First-principles data

PbFeO(BO3) [Pnma] by r2SCAN+U → magnitude of the spin contribution to the iron magnetic moment in the presence of SOC 3.95 Bohr magnetons
Y₄As₃Te [P6₃/mmc] by r2SCAN+rVV10 → unscreened Drude ħω_p 2.81 eV, smallest eigenvalue of the unscreened plasma frequency tensor 1.20 eV, position of the lowest plasmon resonance 16.30 eV, interband absorption edge 0.46 eV, percentage of solar radiation absorbed by an opaque slab 64 %, visible transmittance T_vis at a film thickness of 10 nm 49 %
V(SO₄)F₃ [Pbcn] by r2SCAN+rVV10 → per-atom electron population of the occupied V(3d) states 2.7, VBM-referenced center of mass of the occupied V 3d partial DOS -4.89 eV, per-atom electron population of the occupied S(3p) states 1.3, VBM-referenced center of mass of the occupied S 3p partial DOS -5.81 eV, per-atom electron population of the occupied O(2p) states 4.7, VBM-referenced center of mass of the occupied O 2p partial DOS -2.82 eV
Sc₂Ni₂Ag [P4/mbm] by r2SCAN → product of resistivity and electron mean free path along the least favourable axis 12.4 ×10⁻¹⁶ Ω m²